{"compound": "Pb2ZrSnO6", "space_group": "R3m", "method": "DFT (PBE)", "formation energy [eV per atom]": -1.90}
{"compound": "trigonal Ta3Ti3C4", "space_group": "P3m1", "method": "DFT (PBEsol)", "formation energy [eV per atom]": -0.58}
{"compound": "trigonal Cd3HgSe3Te", "space_group": "P3m1", "method": "PBEsol+D3(BJ)", "formation energy [eV per atom]": -0.35}
{"compound": "orthorhombic Ti3TaSi2Ge2", "space_group": "Pmmm", "method": "DFT (PBEsol)", "formation energy [eV per atom]": -0.47}
{"compound": "trigonal GeSc4Te7", "space_group": "P-3m1", "method": "DFT (PBE)", "remark": "doubtful: it includes the strain energy of another functional's geometry", "formation energy [eV per atom]": -0.99}
{"compound": "LiYFeF6", "space_group": "Cc", "method": "PBE+U", "formation energy [eV per atom]": -3.55}
{"compound": "tetragonal ordered CdSe0.5Te0.5", "space_group": "P-4m2", "method": "PBEsol+D3(BJ)", "formation energy [eV per atom]": -0.26}
{"compound": "TaWC2", "space_group": "R-3m", "method": "DFT (PBE)", "formation energy [eV per atom]": -0.21}
{"compound": "CuGaSSe", "space_group": "Cc", "method": "DFT (PBE)", "remark": "doubtful: it includes the strain energy of another functional's geometry", "formation energy [eV per atom]": -0.51}
{"compound": "CoNiSi4", "space_group": "R-3m", "method": "r²SCAN+rVV10", "remark": "doubtful: it includes the strain energy of another functional's geometry", "formation energy [eV per atom]": -0.44}
{"compound": "trigonal ordered Sn1.5Ge0.5C", "space_group": "P3m1", "method": "DFT-LDA", "remark": "doubtful: it includes the strain energy of another functional's geometry", "formation energy [eV per atom]": 0.76}
{"compound": "monoclinic CaSeS", "space_group": "Cc", "method": "MACE-MPA-0 (machine-learned potential)", "formation energy [eV per atom]": -1.26}
{"compound": "trigonal Hg3Zn3S5Te", "space_group": "P3m1", "method": "PET-OMAD-S (machine-learned potential)", "formation energy [eV per atom]": -0.41}
{"compound": "rhombohedral ordered InP0.25As0.75", "space_group": "R3m", "method": "DFT (r2SCAN)", "remark": "doubtful: it includes the strain energy of another functional's geometry", "formation energy [eV per atom]": -0.38}
{"compound": "As2SeTe2", "space_group": "R-3m", "method": "PBE+D3(BJ)", "formation energy [eV per atom]": -0.07}
{"compound": "tetragonal Li2VNbO6", "space_group": "P4/m", "method": "DFT (PBEsol)", "formation energy [eV per atom]": -2.35}
{"compound": "monoclinic Ge2Si5C5", "space_group": "Cm", "method": "DFT-LDA", "remark": "doubtful: it includes the strain energy of another functional's geometry", "formation energy [eV per atom]": 0.60}
{"compound": "trigonal CaMn2SbBi", "space_group": "P3m1", "method": "PET-OMat-S (machine-learned potential)", "formation energy [eV per atom]": -0.08}
{"compound": "trigonal ordered Ge0.75Sn0.25", "space_group": "P3m1", "method": "DFT (PBEsol)", "formation energy [eV per atom]": 0.07}
{"compound": "orthorhombic GeSi2O6", "space_group": "C222", "method": "DFT-LDA", "formation energy [eV per atom]": -2.60}
{"compound": "hexagonal Ba2Ag2CTe", "space_group": "P-6m2", "method": "PET-OMAD-S (machine-learned potential)", "formation energy [eV per atom]": 0.03}
{"compound": "tetragonal Sm2CuS4", "space_group": "I4/mmm", "method": "PET-OMat-S (machine-learned potential)", "formation energy [eV per atom]": -1.37}
{"compound": "Hf4TiCN4", "space_group": "R3m", "method": "DFT (PBE)", "formation energy [eV per atom]": -1.60}
{"compound": "monoclinic CoPdNi2Ge4", "space_group": "Pm", "method": "DFT-LDA", "formation energy [eV per atom]": -0.40}
{"compound": "LaScInN3", "space_group": "Imm2", "method": "PET-OMAD-S (machine-learned potential)", "remark": "doubtful: it relaxed to a cell whose proportions differ from the given one's by over 8%", "formation energy [eV per atom]": -0.91}
{"compound": "orthorhombic In2AlP2As", "space_group": "Imm2", "method": "DFT (PBEsol)", "formation energy [eV per atom]": -0.30}
{"compound": "rhombohedral HfTa2Nb2N5", "space_group": "R3m", "method": "DFT (PBE)", "formation energy [eV per atom]": -1.05}
{"compound": "monoclinic Mg2FeAs2O8", "space_group": "P21/c", "method": "PBE+U", "formation energy [eV per atom]": -2.21}
{"compound": "monoclinic In6N5Sb", "space_group": "Cm", "method": "PET-MAD-S 1.6 (machine-learned potential)", "formation energy [eV per atom]": 0.06}
{"compound": "WReSSe3", "space_group": "P3m1", "method": "DFT (PBEsol)", "remark": "doubtful: it includes the strain energy of another functional's geometry", "formation energy [eV per atom]": -0.41}
{"compound": "SnSi7C8", "space_group": "Cm", "method": "DFT (PBEsol)", "formation energy [eV per atom]": -0.10}
{"compound": "tetragonal SiNbN2", "space_group": "I41/amd", "method": "PET-OMAD-S (machine-learned potential)", "formation energy [eV per atom]": -0.55}